First-principles data

Compound & Space group & Case & Method & Remark & Result \\
\hline
bixbyite yttrium oxide & - & interstitial O, charge -1, spin 1/2, about C1 symmetry, nucleus: Y with 6 O at 2.24 to 2.30 Å, 4.21 Å from the atom with the most spin & HSE06 & this charge is never the stable one & Voronoi spin population of the atom 0.003 electrons; p-orbital spin population in the atom's PAW sphere 0.005 electrons; d-orbital spin population in the atom's PAW sphere 0.003 electrons; f-orbital spin population in the atom's PAW sphere 0.002 electrons \\
amorphous HfO2 with 6.7 OH per nm² & - & reaction BCl3 → BCl2* + Cl*, 1.19 nm² cell, gas at 10 Pa & transition-state theory on optB88-vdW//r2SCAN+rVV10 & r2SCAN+rVV10 missed its lab check on sticking probabilities; includes a surface proton's move; one patch of a glass that a learned potential made; other bonds change too; the product can fall back, so it assumes a further step that takes 1 s & base-10 logarithm of the per-site net rate in s⁻¹ at 150 °C, assuming no competing reactions -0.3; base-10 logarithm of the per-site net rate in s⁻¹ at 250 °C, assuming no competing reactions -0.1; base-10 logarithm of the per-site net rate in s⁻¹ at 350 °C, assuming no competing reactions 0.0; base-10 logarithm of the per-site net rate in s⁻¹ at 450 °C, assuming no competing reactions 0.1 \\
a-SiO$_2$ with a surface OH coverage of 4.1 per nm² & - & reaction O-H* + Hf(NMe2)4 → O-Hf(NMe2)3* + HNMe2 (Hf(NMe2)4 = tetrakis(dimethylamido)hafnium) at a full inhibitor layer of trimethoxy(propyl)silane (bound by Si(nPr)(OMe)3 + H* → SiC5H13O2* + CH4O; 2.8 per nm²), less one molecule per cell,, slab cell with a surface area of 1.45 nm² & r2SCAN+rVV10 & one patch of a glass that a learned potential made; the slab has a lower form & interatomic distance between the reacting hydrogen and nitrogen atoms at the transition state 1.22 angstrom; interatomic distance between the reacting hafnium and oxygen atoms at the transition state 3.58 angstrom; interatomic distance between the reacting oxygen and hydrogen atoms at the transition state 1.27 angstrom; interatomic distance between the reacting hafnium and nitrogen atoms at the transition state 2.18 angstrom \\
aqueous conversion of [Si(C3H2O4)(C3H3O4)(OH)(H2O)2] (octahedral, singlet, ligand bound by 3 carboxyl O, protonated at carboxyl O) to [Si(C3H2O4)2(H2O)2] (octahedral, singlet, ligand bound by 4 carboxyl O) & - & balanced by liquid water; ligand, in any protonation state: malonate & PBE0-D3(BJ)/SMD//B3LYP-D4 with no outer waters & not checked against measurements & standard ΔG at 25 °C -5.7 kJ mol⁻¹ \\
ZnO (zinc oxide) & - & Y on the Zn site, defects of charge +1 at 1×10²⁰ cm⁻³, no scattering by free electrons or holes, mean over crystal directions & r2SCAN + T-matrix and Boltzmann transport & this method missed its lab check on dopants that give free carriers; the defect's scattering is probably a little low & LTC at 300 K with the defect modelled solely by changes in interatomic force constants 32.3 W/m-K \\
gaseous WO2H2 & - & name: dihydridodioxotungsten & ωB97X-D3(BJ) & - & center-to-ligand W-O separation 1.688 angstrom; center-to-ligand W-H separation 1.731 angstrom; H-W-H bond angle 118 °; θ(H–W–O) 107 °; O-W-O bond angle 109 ° \\
epsilon1-Cu3Ge & Pmmn & with the a axis shorter than b & r2SCAN with spin–orbit coupling & not checked against measurements & S$_F$, summed over both spins 32.0 Å⁻²; ⟨v$_F$⟩ 9.68 ×10⁵ m/s; electronic density of states at the Fermi energy, N(E$_F$) 0.263 states/(eV atom) \\
SiCl$_2$ on Si-terminated CoSi$_2$(111) & - & - & detailed balance with unit sticking on rev-vdW-DF2 & this method missed its lab check on binding energies & log10 k$_{des}$ (s⁻¹) at 200 °C -6.1; log10 k$_{des}$ (s⁻¹) at 300 °C -2.1; log10 k$_{des}$ (s⁻¹) at 400 °C 0.6 \\
InGaZnO$_4$ (IGZO) & No. 10 & vacancy-vacancy pair (Va$_{Zn}$–Va$_{O}$), Ga and Zn ordered in rows, charge +1, spin 1/2, on the O site with 2 Ga and 2 Zn at a mean 1.99 Å, about C1 symmetry, nucleus: In with 6 O at 2.13 to 2.21 Å, 2.21 Å from the atom with the most spin & DD-PBE0 on HSE06 geometries & - & NQCC of ¹¹⁵In 149 MHz; Voronoi spin population of the atom -0.006 electrons \\
phosphosilicate glass with one P to eight Si (modelled as Si32P4O74) & - & one HF molecule, at one cell's bottleneck, in a ring of 7 Si, 2 P and 9 O atoms, centred 2.3 Å from the nearest atom of the undisturbed glass, closest contact H to O 1.70 Å & PBE0-D3(BJ) on r2SCAN+rVV10 geometries & not checked against measurements; the glass is a bond-switching model & percolation barrier for permeation through the glass, measured from the free gas 0.01 eV; E$_{TS}$ − E$_{min}$ for diffusion (TS: highest point of the easiest path through the glass, min: lowest-energy site) 0.62 eV \\
Si$_2$N$_2$O glass & - & reaction Si-N + H2O → Si-OH + H-N of one molecule with one Si-N bond, minimum over the sampled bonds of this type & rev-vdW-DF2 on r2SCAN+rVV10 geometries & barely checked against measurements; a learned potential made the glass; probably about 0.2 eV too low, to judge by coupled cluster on molecules & ΔE‡ (relative to the separated gas molecule and glass) 0.13 eV \\
gaseous HNiPr2⁺ & - & doublet, cation of: diisopropylamine & ωB97X-D3(BJ) & - & ZPVE 5.593 eV \\
Si dangling bond (backed by two N and one O) with added O near the interface of Si4O5N2 on Si(001) & - & within non-crystalline Si$_4$O$_5$N$_2$, 1.9 Å from interface no. 1 & r2SCAN & one site in one model; the site was built around H, so may be tight; a lower structure may be missing; the passivant also bonds to other atoms; not checked against measurements & ΔE$_{rxn}$ for passivation (ref. molecular O$_2$, E$_F$ at Si midgap, neg. = exothermic) -3.84 eV; passivation reaction energy (negative if exothermic) from H2O, releasing H2 (Fermi level at mid-gap of Si) -1.35 eV \\
slab model of the orthorhombic Pca21 Hf$_{0.5}$Zr$_{0.5}$O$_2$ (111) surface (free-standing, 8 cation layers) & - & polarized along c, alternating planes of hafnium and zirconium, F⁻ attached to the positive face and fluorine substituted for oxygen on the negative face, 1 of each per 45 Å² & r2SCAN+rVV10 & not checked against measurements & cation Bader charge averaged over cation layer 1 (layer 1 at the positive polar face) 2.66 e; cation Bader charge averaged over cation layer 2 (layer 1 at the positive polar face) 2.67 e; cation Bader charge averaged over cation layer 3 (layer 1 at the positive polar face) 2.67 e; cation Bader charge averaged over cation layer 4 (layer 1 at the positive polar face) 2.67 e; cation Bader charge averaged over cation layer 5 (layer 1 at the positive polar face) 2.67 e; cation Bader charge averaged over cation layer 6 (layer 1 at the positive polar face) 2.67 e \\
wurtzite CoO(0001) with 5.7 bridging OH per nm² (a model of native cobalt oxide) & - & MoO2Cl2 adsorbed on a full inhibitor layer of acetic acid (bound by AcOH + OH* → C2H3O2* + H2O; 5.7 per nm²), less one molecule per cell,, slab cell with a surface area of 1.40 nm² & transition-state theory on rev-vdW-DF2//r2SCAN+rVV10 & not checked against measurements; this method nearly closes the oxide's gap; with estimated vibrations & Arrhenius activation energy of molecular desorption at 400 °C 1.62 eV; log10[k$_{des}$,mol (s⁻¹)] at 250 °C 1.7; log10[k$_{des}$,mol (s⁻¹)] at 400 °C 5.2; log10[k$_{des}$,mol (s⁻¹)] at 550 °C 7.4 \\
gas-phase reaction Te(OMe)2 + NH3 → Te(NH2)(OMe) + MeOH & - & - & PBE0-D3(BJ) & - & absolute wavenumber of the transition state's imaginary normal mode 248 1/cm; N···H separation in the TS structure for the bond undergoing scission 1.485 angstrom; Te···O separation in the TS structure for the bond undergoing scission 2.234 angstrom; transition-state O-H bond length (bond being formed) 1.060 angstrom; transition-state Te-N bond length (bond being formed) 2.214 angstrom \\
4H-silicon carbide & - & B on the C site, 4H polytype, charge +1, spin 1, on the quasi-cubic site of C, about Cs symmetry, nucleus: B with 4 Si at 1.93 to 2.01 Å, part of the defect and with the most spin & HSE06 & the ground state is unsure; in a test radical the isotropic part was over 25% off the all-electron value & principal ¹¹B hyperfine coupling constant of smallest magnitude 14.0 MHz; intermediate-magnitude principal value of A(¹¹B) -15.9 MHz; largest-magnitude principal value of the ¹¹B hyperfine tensor 18.0 MHz; part of the ¹¹B hyperfine constant a$_{iso}$ due to core-electron spin polarization -28.0 MHz \\
the aqueous cleavage of the Ga-P bond of Ga(OH)2(H2O)-PH2 (a cluster model of GaP) by water & - & no further explicit waters, etchant at 1 mol/L, hydrolysis & ωB97M-V/C-PCM//B3LYP-D4 & this method missed its lab check; includes the metal's uptake of water; the metal may hold too few waters & ΔG$_{RC}$ relative to isolated reactants (T = 25 °C) -2.8 kJ mol⁻¹; Gibbs energy of the first transition state relative to the separated reactants (2 H transfers, 25 °C) 82.3 kJ/mol; G(intermediate) − G(separated reactants) at 25 °C (bond intact, no new metal-bound group other than water) 15.1 kJ mol⁻¹; G$_{rel}$ of the product complex (25 °C, reference: infinitely separated reactants) 4.5 kJ mol⁻¹ \\
Sc2Os5B4 & Pbam & r2SCAN structure, axes c < a < b & LAK & - & G/A (ballistic) across (111) 0.112 ×10¹⁵ S/m² \\
pristine C54 TiSi$_2$(001) & - & C atom (bonded to H and 2 C; 3.0 Å above the adsorbate-free surface's top heavy atom) of intact adsorbed pyridine, surface concentration Γ = 0.64 nm⁻² & PBEsol ΔSCF on r2SCAN+rVV10 geometries & its lab check passed, but had no case like this; the thin slab distorts; the surface is metastable, as it has a lower form & C 1s binding energy (referenced to the Fermi level, calibrated to one measured line) 284.37 eV \\
diamond cubic Si & Fd-3m & Ag on Si's site, charge -1, spin 1, about C3v symmetry, nucleus: Si with 3 Si at 2.32 to 2.35 Å and 1 Ag at 2.46 Å, 2.46 Å from the atom with the most spin, mean of 3 alike & DD-PBE0 on HSE06 geometries & the ground state is unsure; the isotropic part lacks core polarization & Si-29 contact hyperfine constant -67.5 MHz; anisotropic HF interaction constant b for ²⁹Si (defined by A∥ = a + 2b) -15.8 MHz \\
gas-phase reaction GeH3(NHtBu) → GeH2 + tBuNH2 & - & - & transition-state theory on PBE0-D3(BJ) & not checked against measurements & log10 of the first-order rate coefficient at the high-pressure limit, in s⁻¹, at 200 °C -10.5; log10 of the first-order rate coefficient at the high-pressure limit, in s⁻¹, at 300 °C -6.3; log10 of the first-order rate coefficient at the high-pressure limit, in s⁻¹, at 400 °C -3.4 \\
CF$_2$ on O-terminated TiN(111), with 1 ML O in the next-layer N sites and 1/3 of the O atoms capped by H & - & molecularly adsorbed at 1.08 per nm² & r2SCAN+rVV10 & an idealized termination; at best metastable, as a reacted form is lower in r2SCAN+rVV10 & deformation energy of the substrate 0.93 eV; E(adsorbate in adsorbed geometry) − E(relaxed free adsorbate) 0.16 eV; E$_{int}$ between the deformed adsorbate and surface -1.92 eV; nonlocal vdW term of the adsorption energy -0.23 eV; ΔZPE_ads 0.11 eV; ω$_{max}$ of the adsorbate (harmonic) 1087 1/cm \\
gas-phase reaction SiCl3(CH2CH2CH3) + HOSiH2OSiH2OH → SiCl2(CH2CH2CH3)(OSiH2OSiH2OH) + HCl & - & second reactant: a molecular model of a pair of neighbouring silanols; surface modeled: silica & PBE0-D3(BJ)//ωB97X-D3(BJ) & not checked against measurements; a proton relay through the neighboring OH wasn't searched, and can be far lower; part of the path wasn't followed, so the barrier may be higher & ΔH‡(298 K) relative to separated reactants on the singlet surface 48.0 kJ mol⁻¹ \\